Calculated properties

| crystal | symmetry | theory | result |
|---|---|---|---|
| SrMg3Ir | P4/nmm | r2SCAN | quadrupole coupling size (Ir) 16.3 MHz; highest NQR line (Ir) 8.13 MHz |
| ScAuZn11 | C2/m | r2SCAN | quadrupole coupling size (Au) 73.3 MHz; highest NQR line (Au) 41.6 MHz |
| Sr6RuIr2O12 | C2/m | r2SCAN | quadrupole coupling size (Ir) 303 MHz; highest NQR line (Ir) 151 MHz |
| LaHfPt | P4/nmm | r2SCAN | quadrupole coupling size (Hf) 1138 MHz; highest NQR line (Hf) 244 MHz; field gradient Vzz (Pt) 3.80 ×10²¹ V/m²; field gradient's asymmetry (Pt) 0.00 |
| SrIrSn | C2/m | r2SCAN | quadrupole coupling size (Ir) 518 MHz; highest NQR line (Ir) 261 MHz |
| MgAu4Al3 | I4/mmm | r2SCAN | quadrupole coupling size (Au) 29.6 MHz; highest NQR line (Au) 16.7 MHz |
| YbIr3B2 | P6/mmm | r2SCAN | quadrupole coupling size (B) 0.132 MHz; highest NQR line (B) 0.066 MHz |
| Ni2AuAl | P4/mmm | r2SCAN | quadrupole coupling size (Au) 188 MHz; highest NQR line (Au) 94.1 MHz |
| CaAg3Au | I4mm | r2SCAN | quadrupole coupling size (Au) 394 MHz; highest NQR line (Au) 197 MHz |
| SrAuIn2 | P21/m | r2SCAN | quadrupole coupling size (Au) 178 MHz; highest NQR line (Au) 92.8 MHz |
| Ba3Sr3Ag2In | P-62m | r2SCAN | quadrupole coupling size (Sr) 13.2 MHz; highest NQR line (Sr) 2.17 MHz; field gradient Vzz (Ag) -0.88 ×10²¹ V/m²; field gradient's asymmetry (Ag) 0.00; field gradient Vzz (In) -8.32 ×10²¹ V/m²; field gradient's asymmetry (In) 0.00 |
| MnOsSb2O6 | P2_1/c | r2SCAN+U | quadrupole coupling size (Os) 326 MHz; highest NQR line (Os) 184 MHz |
| CrMnFeGe | I-4m2 | r2SCAN | quadrupole coupling size (Ge) 20.9 MHz; highest NQR line (Ge) 3.49 MHz |
| IrAu2Zn8 | Immm | r2SCAN | quadrupole coupling size (Au) 155 MHz; highest NQR line (Au) 79.7 MHz |
| Ba2IrN2 | I4/mmm | r2SCAN | quadrupole coupling size (Ir) 1495 MHz; highest NQR line (Ir) 747 MHz |
| Ba3SrPd | Pmn21 | r2SCAN+rVV10 | quadrupole coupling size (Pd) 18.3 MHz; highest NQR line (Pd) 5.36 MHz |
| La2Pd3AuSb4 | P-4m2 | r2SCAN | quadrupole coupling size (Au) 83.9 MHz; highest NQR line (Au) 42.0 MHz |
| lithium hexafluoroaurate | R-3 | r2SCAN | quadrupole coupling size (Au) 1.52 MHz; highest NQR line (Au) 0.758 MHz |
| Ca2AuZn2P3 | P6_3/mmc | r2SCAN | quadrupole coupling size (Au) 787 MHz; highest NQR line (Au) 394 MHz |
| ZnIrTaO6 | P4_2nm | r2SCAN | quadrupole coupling size (Ir) 448 MHz; highest NQR line (Ir) 225 MHz; field gradient's asymmetry (Ta) 0.56 |
| Zr2Ag3Au2 | Cmmm | r2SCAN | quadrupole coupling size (Au) 268 MHz; highest NQR line (Au) 135 MHz |
| NiPt2Au | P4mm | r2SCAN | quadrupole coupling size (Au) 13.4 MHz; highest NQR line (Au) 6.72 MHz |
| K2AuTaS4 | Fddd | r2SCAN+rVV10 | quadrupole coupling size (Au) 189 MHz; highest NQR line (Au) 94.9 MHz |
| MgZrPd2Bi2 | I-42d | r2SCAN | quadrupole coupling size (Zr) 1.56 MHz; highest NQR line (Zr) 0.469 MHz |
| BaAuIn6 | P4/mmm | r2SCAN | quadrupole coupling size (Au) 58.7 MHz; highest NQR line (Au) 29.3 MHz |
| ZnIrTeO6 | P-31c | r2SCAN | quadrupole coupling size (Ir) 481 MHz; highest NQR line (Ir) 252 MHz |
| RbIrCdIn2 | P4/mmm | r2SCAN | quadrupole coupling size (Ir) 10.5 MHz; highest NQR line (Ir) 5.23 MHz |
| TaNbRhAu | P4mm | r2SCAN | quadrupole coupling size (Au) 141 MHz; highest NQR line (Au) 70.7 MHz |
| BaCaRh2Si2 | P4mm | r2SCAN+rVV10 | quadrupole coupling size (Ca) 0.758 MHz; highest NQR line (Ca) 0.162 MHz; field gradient Vzz (Rh) 1.79 ×10²¹ V/m²; field gradient's asymmetry (Rh) 0.10 |
| Y3Rh2IrIn3 | P-62m | r2SCAN | quadrupole coupling size (Ir) 311 MHz; highest NQR line (Ir) 155 MHz |
| Hf2Ir3Al | P6_3/mmc | r2SCAN | quadrupole coupling size (Ir) 486 MHz; highest NQR line (Ir) 254 MHz |
| Ba2RuPtGa6 | R-3m | r2SCAN | quadrupole coupling size (Ru) 9.24 MHz; highest NQR line (Ru) 2.77 MHz; field gradient Vzz (Pt) 8.37 ×10²¹ V/m²; field gradient's asymmetry (Pt) 0.00 |